tetragonal Ti₃Se₂ (I4/mmm) | BEEF-vdW | average volume per atom 19.4 Å^3/atom